First-principles data

compound; symmetry; system; theory; formation energy [eV]
In₂AlGaN₄ (indium aluminum gallium nitride); No. 6; neutral N vacancy (next to 1 Al, 2 Ga and 1 In), relative to the pure elements, supercell of 32 atoms; GGA-PBE; 2.83